bare molybdenum(110) versus amorphous SiO$_2$, OH coverage 4.1 nm⁻², initial uptake of MoCl5 after the inhibitor butylphosphonic acid (100 Pa; a layer with a one-molecule gap in each cell wherever it stays), 10 Pa precursor partial pressure by transition-state theory on optB88-vdW//r2SCAN+rVV10 (no better than guessing on published processes) (remark: r2SCAN+rVV10 missed its lab check on sticking probabilities; first steps on ideal surfaces, not a film's selectivity; one patch of a glass that a learned potential made; the slab has a lower form; this approach missed its lab check on selectivity) => log10(R_Mo(110)/R_SiO$_2$) for uptake at 250 °C 0.0